Calculated properties

## α-cristobalite SiO2(101) with 4.9 single silanols per nm², etch step (*O)2SiF2 + NH3(g) → (*O)SiF2(NH2) + *OH (NH3 breaking the Si-O back bond; once the site has reacted with 1 HF), 1.63 nm² cell
transition-state theory on r2SCAN+rVV10 results
remark: this method missed its lab check on barriers
log10 of the elementary-step rate per free surface site in s⁻¹ from the gas at p = 1 Torr and T = 250 °C: -4.9
log10 of the elementary-step rate per free surface site in s⁻¹ from the gas at p = 1 Torr and T = 600 °C: -2.1
log10(k/s⁻¹) for barrier crossing from the adsorbed state at 25 °C: -10.3
log10(k/s⁻¹) for barrier crossing from the adsorbed state at 250 °C: -0.8
log10(k/s⁻¹) for barrier crossing from the adsorbed state at 600 °C: 4.3

## H-terminated Si(111) (one H per surface Si atom), etch step (*Si)3Si• + CF4(g) → (*Si)3SiF + CF3(g) (the dangling bond taking F from CF4), 1.15 nm² cell
transition-state theory on r2SCAN+rVV10 results
remark: this method missed its lab check on barriers; semilocal DFT tends to lower or remove radicals' barriers
log10 of the elementary-step rate per free surface site in s⁻¹ from the gas at p = 1 Torr and T = 25 °C: -16.0
log10 of the elementary-step rate per free surface site in s⁻¹ from the gas at p = 1 Torr and T = 250 °C: -7.6
log10 of the elementary-step rate per free surface site in s⁻¹ from the gas at p = 1 Torr and T = 600 °C: -2.9
log10(k/s⁻¹) for barrier crossing from the adsorbed state at 25 °C: -7.9